DFT results

1. a Si dangling bond (backed by two Si and one O) near the interface of SiO2 on Si(001) under 1.5% biaxial tension, 0.8 Å into the Si from interface 2, Fermi level at the VBM of Si, against H2 molecules: r²SCAN (remark: one site in one model; not checked against measurements) E_form(q = +1) with respect to the H-passivated site 0.89 eV, E_form(q = 0) with respect to the H-passivated site 1.06 eV, E_form(q = -1) with respect to the H-passivated site 2.10 eV